ωB97X-D3(BJ) run on the gas-phase ligand exchange CoCl2 + Si2H6 → CoHCl + SiH3SiH2Cl finished: Co-Cl distance (reacting bond in the first reactant) = 2.09 Å, Co-Cl Mayer bond order (reacting bond in the first reactant) = 1.13, Hirshfeld charge on the Co in the first reactant = 0.44 e, Si-H distance (reacting bond in the second reactant) = 1.49 Å, Si-H Mayer bond order (reacting bond in the second reactant) = 0.95, Hirshfeld charge on the Si at the reaction site in the second reactant = 0.2 e